{"formula": "amorphous-phase ZrO2", "case": "reaction Zr-O + CH3OH → Zr-OCH3 + H-O of one molecule with one Zr-O bond, one representative 2.38 Å bond, the attacked zirconium having 6 O neighbours and the leaving O having 4 Zr neighbours at 86°, 92° and 92° from the bond, in the reacted configuration", "xc": "r2SCAN+rVV10", "remark": "a learned potential made the glass; other bonds change too; the molecule splits at another bond first", "separation between the Zr under attack and the departing O [Å]": 3.18, "Zr–O_mol distance at the attacked Zr [Å]": 2.11, "d(O_molecule–H_transferred) [Å]": 3.49, "distance between the leaving O and the transferred H [Å]": 0.97}